Crystal, System, Method, Remark, Change in adsorption energy relative to the clean surface (positive = weaker binding) [eV]
HI adsorbed on Mo(110) precovered with 10.7 O per nm², 1.12 nm² cell, r2SCAN+rVV10//rev-vdW-DF2, the same calculation in rev-vdW-DF2 missed its lab check on clean surfaces; an adsorbed state may be short-lived; the layer has a lower arrangement that the search missed, 0.09